hexagonal PbPt(20-21) slab; r²SCAN; work function: 4.2 eV
Hf2GeN (P63/mmc), (10-11) surface; GGA-PBEsol; work function: 3.8 eV
GaLa5(101) slab (C2/m); r²SCAN; work function: 3.0 eV
Ni3B (trinickel boride) (Pnma), (031) surface, without spin polarization; GGA-PBEsol; work function: 5.2 eV
CsNdCuTe3 (Cmcm), (130) surface; r²SCAN; work function: 4.7 eV
alpha-ThSi2-type strontium disilicide(112) slab; r²SCAN; work function: 3.6 eV
Zr3O2(10-10) slab (R-3c); GGA-PBEsol; work function: 3.3 eV
Cr3Si-type V3As(100) slab; r²SCAN; work function: 3.8 eV
Mo3S4 (R-3), (21-31) surface; r²SCAN; work function: 5.3 eV
Ti6Ge5(101) slab (Ibam); r2SCAN+rVV10; work function: 4.2 eV
AlPt4Y2Si3(112) slab (P-4m2); r²SCAN; work function: 4.2 eV
Nb3ZrC4(01-15) slab (R-3m); GGA-PBEsol; work function: 3.2 eV
Pd4Nb5P4(301) slab (I4/m); r²SCAN; work function: 4.4 eV
PdTc3(21-30) slab (P6_3/mmc); r²SCAN; work function: 4.5 eV
RuO2 (ruthenium dioxide) (P4_2/mnm), (110) surface; r²SCAN; work function: 5.7 eV; vs experimental value: RuO2 (P42/mnm): work function = 4.8 eV
TaZrC2(100) slab (I4_1/amd); r2SCAN+rVV10; work function: 3.3 eV
Au5Pd5Er2(20-1) slab (C2/m); RPBE; work function: 4.5 eV
Tc2HfSb(311) slab (Fm-3m); r2SCAN+rVV10; work function: 4.0 eV
Ti3Nb2C4 (C2/m), (001) surface; r²SCAN; work function: 3.4 eV
Ti2ScN2(30-1) slab (C2/m); r²SCAN; work function: 2.9 eV
Sn3HgSbAs(100) slab (P2_1/m); RPBE; work function: 4.1 eV
In3MgTm5(0001) slab (P6_3/mcm); r²SCAN; work function: 3.0 eV
CuCa3Sr(102) slab (P2_1/m); r²SCAN; work function: 2.8 eV
Rh3Y(11-24) slab (P6_3/mmc); r2SCAN+rVV10; work function: 4.2 eV
Ga2PdZr(110) slab (Pnma); r²SCAN; work function: 4.2 eV
A15 Ta3Au (Pm-3n), (211) surface; r²SCAN; work function: 4.1 eV
Hf3Pd3Al2 (C2/m), (010) surface; r²SCAN; work function: 4.4 eV
NiMn3Hf2(10-17) slab (R-3m); r²SCAN; work function: 3.7 eV
BeZr3P2(301) slab (Pnma); r2SCAN+rVV10; work function: 3.6 eV
SnRhMg3(112) slab (Cmcm); GGA-PBEsol; work function: 3.7 eV
WGeAs(110) slab (C2/m); DFT-LDA; work function: 5.1 eV
Rh14Ra5B10(117) slab (Fmmm); r²SCAN; work function: 2.2 eV